DFT results

Q: What does r2SCAN+rVV10 give for NaSrYBr6 in P-31c?
A: The mean Bader basin volume (Na) is 10.1 Å³, the mean Bader basin volume (Sr) is 19.4 Å³, the mean Bader basin volume (Y) is 14.7 Å³ and the mean Bader basin volume (Br) is 42.2 Å³.

Q: What does r2SCAN+rVV10 give for Cl6 Se2 Tl1 in C2/c, #15?
A: The mean Bader basin volume (Tl) is 29.7 Å³, the mean Bader basin volume (Se) is 22.9 Å³ and the mean Bader basin volume (Cl) is 31.0 Å³.

Q: What does r2SCAN+rVV10 give for Cl1 Ge1 S1 in Cm, #8?
A: The mean Bader basin volume (Ge) is 16.3 Å³, the mean Bader basin volume (S) is 29.1 Å³ and the mean Bader basin volume (Cl) is 32.1 Å³.

Task: estimate the r2SCAN result for K2MgMo2O8·2H2O in P-1, #2.
Answer: mean Bader basin volume (K) 19.1 Å³, mean Bader basin volume (Mg) 4.8 Å³, mean Bader basin volume (Mo) 11.3 Å³, mean Bader basin volume (O) 17.7 Å³ and mean Bader basin volume (H) 1.7 Å³

Q: What does r2SCAN give for Cr1 Ti1 V4 in P4/mmm, #123?
A: The mean Bader basin volume (Ti) is 12.4 Å³, the mean Bader basin volume (V) is 14.4 Å³ and the mean Bader basin volume (Cr) is 14.5 Å³.

Q: What does r2SCAN give for Ba9 N2 Sn3 in P-3m1, #164?
A: The mean Bader basin volume (Ba) is 32.0 Å³, the mean Bader basin volume (Sn) is 62.6 Å³ and the mean Bader basin volume (N) is 18.0 Å³.

Task: estimate the r2SCAN+rVV10 result for Bi1 Cl6 Na3 in R-3, #148.
Answer: mean Bader basin volume (Na) 9.3 Å³, mean Bader basin volume (Bi) 20.2 Å³ and mean Bader basin volume (Cl) 35.5 Å³

Q: What does r2SCAN give for Sn in Fm-3m?
A: The mean Bader basin volume (Sn) is 27.3 Å³.

Q: What does r2SCAN give for Ca1 O8 Ru2 Sr1 in P-3m1, #164?
A: The mean Bader basin volume (Sr) is 17.8 Å³, the mean Bader basin volume (Ca) is 12.5 Å³, the mean Bader basin volume (Ru) is 12.7 Å³ and the mean Bader basin volume (O) is 17.9 Å³.

Task: estimate the r2SCAN result for Mn1 S6 Ti3 in R-3, #148.
Answer: mean Bader basin volume (Mn) 10.8 Å³, mean Bader basin volume (Ti) 9.1 Å³ and mean Bader basin volume (S) 24.2 Å³

Task: estimate the r2SCAN result for Nb1 P1 Rh1 in P-62m, #189.
Answer: mean Bader basin volume (Nb) 13.0 Å³, mean Bader basin volume (Rh) 15.3 Å³ and mean Bader basin volume (P) 14.5 Å³

Q: What does r2SCAN give for Ti3NbB4 in Pm?
A: The mean Bader basin volume (Ti) is 9.6 Å³, the mean Bader basin volume (Nb) is 13.9 Å³ and the mean Bader basin volume (B) is 11.0 Å³.

Q: What does r2SCAN give for Al5 Bi3 O12 in Ia-3d, #230?
A: The mean Bader basin volume (Bi) is 16.2 Å³, the mean Bader basin volume (Al) is 3.5 Å³ and the mean Bader basin volume (O) is 13.7 Å³.

Q: What does r2SCAN give for C2 Sb2 Ti1 Zr3 in P3m1, #156?
A: The mean Bader basin volume (Zr) is 13.8 Å³, the mean Bader basin volume (Ti) is 10.0 Å³, the mean Bader basin volume (C) is 15.2 Å³ and the mean Bader basin volume (Sb) is 28.2 Å³.

Q: What does r2SCAN give for Fe1 Ru1 V1 Zn1 in F-43m, #216?
A: The mean Bader basin volume (V) is 9.8 Å³, the mean Bader basin volume (Fe) is 12.4 Å³, the mean Bader basin volume (Ru) is 17.6 Å³ and the mean Bader basin volume (Zn) is 11.4 Å³.

Q: What does r2SCAN give for Co2Si in Pnma?
A: The mean Bader basin volume (Co) is 10.6 Å³ and the mean Bader basin volume (Si) is 10.1 Å³.